Computed values

* Ta$_{4}$W$_{5}$ (P-3m1): MACE-MPA-0 (machine-learned potential) wavenumber of the lowest-lying optical phonon at the Brillouin zone centre (negative if imaginary) 101.0 cm⁻¹